When bulk layered hexagonal (P63/mmc) ZnO is calculated with r2SCAN+rVV10 (remark: not checked against measurements), the volume per cation is 22.49 Å³ and the energy referenced to the bulk hexagonal wurtzite (P63mc) crystal is 106.9 meV per cation.